- hafnon (hafnium silicate), Al(Si)-V(O), charge 0, spin 1/2, about Cs symmetry, nucleus: Hf with 7 O at 2.05 to 2.24 Å, 3.64 Å from the atom with the most spin: DD-PBE0 on HSE06 geometries spin density integrated over the atom's Voronoi cell 0.164 electrons